Calculated properties

[GGA-PBEsol] Cd6P3As (R-3m) (remark: doubtful): density of states within about 0.2 eV of the Fermi level = 0.142 states/eV per atom
[vdW-DF-cx] PbSi6C (P1, no. 1): density of states within about 0.2 eV of the Fermi level = 0.193 states/eV per atom
[GGA-PBE] TaZrCN (P3m1, no. 156), -1.2% [1-100] uniaxial strain: density of states within about 0.2 eV of the Fermi level = 0.725 states/eV per atom, mean Fermi velocity = 2.949 10⁵ m/s, energy relative to the unstrained cell = 2.092 meV/atom, uniaxial stress, positive in tension = -4.849 GPa
[LDA] Pb2BiTaO6 (P4/mmm, no. 123): density of states within about 0.2 eV of the Fermi level = 0.181 states/eV per atom
[GGA-PBEsol] rock-salt HfC, biaxial ε∥ = +0.5%, (110) plane: density of states within about 0.2 eV of the Fermi level = 0.144 states/eV per atom, energy relative to the unstrained cell = 1.021 meV/atom, mean in-plane stress, positive in tension = 2.732 GPa
[GGA-PBEsol] tetragonal rutile VO2, +2% [100] uniaxial strain: density of states within about 0.2 eV of the Fermi level = 0.510 states/eV per atom, spin polarisation near the Fermi level = 81.69 %, largest spin moment on one atom = 0.799 μB, energy relative to the unstrained cell = 1.811 meV/atom, uniaxial stress, positive in tension = 3.134 GPa
[r²SCAN] In2TiMoO6 (P4/mmm) (remark: doubtful): density of states within about 0.2 eV of the Fermi level = 0.478 states/eV per atom
[rev-vdW-DF2] ordered MnSe0.5Te0.5 (P-6m2, no. 187) (remark: doubtful): density of states within about 0.2 eV of the Fermi level = 0.124 states/eV per atom